1. Si₂CN₄ (space group Aea2, No. 41), molybdenum dopant on a silicon site: r2SCAN (remark: this charge state isn't settled) QTAIM charge of the Mo atom with the defect in the -2 charge state 1.67 e